DFT results

The step running along [1-210] that results from misorientation towards (10-10) on the (10-11) surface of hexagonal cobalt (P6<sub>3</sub>/mmc, No. 194) (unreconstructed, terrace ending in a close pair of planes, one layer high, from the vicinal (40-43) surface with terraces 17.0 Å wide, lowest-energy edge termination in PBEsol, whose least coordinated atom is Co with 8 neighbours) was studied in RPBE on rescaled PBEsol geometries (remark: such dipoles came out smaller than the few measured ones), where its dipole moment per step-edge period μ<sub>step</sub> (positive for a work function decrease) equals 0.021 D.

The step edge parallel to [1-10] between (110) terraces of molybdenum disilicide (C11b structure, unreconstructed, one layer high, from the vicinal (3 3 -2) surface with terraces 11.7 Å wide, third lowest-energy edge termination in PBEsol at midway chemical potentials, whose least coordinated atom is Mo with 5 neighbours, with 1 fewer Si atom per period than the crystal and its terraces would have) was studied in RPBE on rescaled PBEsol geometries (remark: such dipoles came out smaller than the few measured ones), where its dipole moment per step-edge period μ<sub>step</sub> (positive for a work function decrease) equals 0.548 D.